Calculated properties

| compound | space group | case | functional | remark | smallest-magnitude principal value of the ²⁹Si hyperfine tensor [MHz] | ²⁹Si principal hyperfine coupling constant (intermediate in magnitude) [MHz] | ²⁹Si A-tensor eigenvalue of greatest magnitude [MHz] |
|---|---|---|---|---|---|---|---|
| 3C-SiC | No. 216 | Si_C, 3C polytype, charge +1, spin 1/2, about Cs symmetry, nucleus: Si with 3 C at 1.87 to 1.88 Å and 1 Si at 2.16 Å, 2.16 Å from the atom with the most spin | HSE | the isotropic part lacks core polarization | 6.98 | 10.3 | 10.8 |